First-principles data

[r2SCAN meta-GGA] Mo [Im3̄m], hop of a single V impurity into an adjacent Mo vacancy, 2.73 Å jump with fractional vector 0.5, 0.5, 0.5 (remark: not checked against measurements): forward hop barrier = 1.38 eV
[RPBE] Hf2Si [I4/mcm], jump of one host Hf atom into a neighboring Hf vacancy, 2.91 Å jump with fractional vector -0.31, 0.31, 0 (remark: not checked against measurements): forward hop barrier = 0.79 eV
[r2SCAN meta-GGA] RhSi [P2₁3], single Si self-diffusion hop by the vacancy mechanism, 2.9 Å jump with fractional vector 0.18, 0.32, 0.5 (remark: not checked against measurements): forward hop barrier = 0.68 eV
[RPBE] Pd₂Al₃ [P3̄m1], single Pd self-diffusion hop by the vacancy mechanism, 4.3 Å jump with fractional vector 0.33, 0.67, 0.69 (remark: not checked against measurements; the jump passes through an intermediate minimum): forward hop barrier = 1.82 eV
[RPBE] Al₂Sc [Fd3̄m], single Al self-diffusion hop by the vacancy mechanism, 2.67 Å jump with fractional vector 0, 0.25, 0.25 (remark: not checked against measurements): forward hop barrier = 0.48 eV
[RPBE] Rh [Fm-3m], jump of one solute Hf atom into a neighboring Rh vacancy, 2.69 Å jump with fractional vector 0, 0.5, 0.5 (remark: not checked against measurements): forward hop barrier = 0.95 eV
[RPBE] Ru [P63/mmc], jump of one solute Ti atom into a neighboring Ru vacancy, 2.64 Å jump with fractional vector 0.33, 0.67, 0.5 (remark: not checked against measurements): forward hop barrier = 0.66 eV
[r2SCAN meta-GGA] CuAl₂ [I4/mcm], single Al self-diffusion hop by the vacancy mechanism, 3.19 Å jump with fractional vector 0.18, -0.5, 0 (remark: not checked against measurements): forward hop barrier = 1.05 eV
[RPBE] Au [Fm3̄m], hop of a single Mg impurity into an adjacent Au vacancy, 2.92 Å jump with fractional vector 0, 0.5, 0.5 (remark: not checked against measurements): forward hop barrier = 0.44 eV
[DFT (PBEsol)] Al₃Zr [I4/mmm], single Al self-diffusion hop by the vacancy mechanism, 2.83 Å jump with fractional vector -0.5, -0.5, 0, from the 4c Al site to an equivalent one, D023 structure (remark: not checked against measurements): forward hop barrier = 0.83 eV
[RPBE] RuSi [Pm3̄m], single Si self-diffusion hop by the vacancy mechanism, 2.91 Å jump with fractional vector 1, 0, 0 (remark: not checked against measurements): forward hop barrier = 1.75 eV
[DFT (PBEsol)] W [Im3̄m], hop of a single Si impurity into an adjacent W vacancy, 2.74 Å jump with fractional vector 0.5, 0.5, 0.5 (remark: not checked against measurements): forward hop barrier = 0.30 eV
[r2SCAN meta-GGA] HfSi₂ [Cmcm], single Hf self-diffusion hop by the vacancy mechanism, 3.64 Å jump with fractional vector 0, 0, -1 (remark: not checked against measurements; another atom leaves its site on the way): forward hop barrier = 5.53 eV
[RPBE] IrSi [Pnma], single Si self-diffusion hop by the vacancy mechanism, 3.27 Å jump with fractional vector 0, -1, 0 (remark: not checked against measurements; the crystal distorts easily, so it may depend on the cell; may depend on the cell's size; the jump passes through an intermediate minimum): forward hop barrier = 1.26 eV
[r2SCAN meta-GGA] Cu3Al [Pmmn], jump of one host Cu atom into a neighboring Cu vacancy, 2.57 Å jump with fractional vector -0.5, -0.25, 0.17, from the 2b Cu site to the 4e Cu site, with the a axis shorter than b (remark: not checked against measurements): forward hop barrier = 0.86 eV, reverse barrier height Eb(reverse) = 0.92 eV
[DFT (PBEsol)] Nb [Im-3m], jump of one solute W atom into a neighboring Nb vacancy, 2.86 Å jump with fractional vector 0.5, 0.5, 0.5 (remark: not checked against measurements): forward hop barrier = 1.13 eV